r²SCAN+rVV10 gives CHF3 adsorbed on bare W(110) (coverage 0.88 per nm², intact) a shortest interfacial F-W bond, adsorbate F to substrate W of 2.74 Å, a maximum adsorption-induced C–F bond length change of 0.024 Å and a maximum adsorption-induced C–H bond length change of 0.001 Å.
rev-vdW-DF2 gives HF adsorbed at the bare WC(0001) surface terminated by W atoms (coverage 1.14 per nm², intact) a shortest interfacial F-W bond, adsorbate F to substrate W of 2.40 Å.